- 4-cation-layer rutile (P42/mnm) SnO2(100) slab in vacuum, bare: r2SCAN+rVV10 (remark: not checked against measurements) surface stress along the cell's 3.20 Å edge (positive if tensile) 4.71 N/m, surface stress perpendicular to the cell's 3.20 Å edge (positive if tensile) -0.36 N/m, magnitude of the shear surface stress along the cell's 3.20 Å edge 0.00 N/m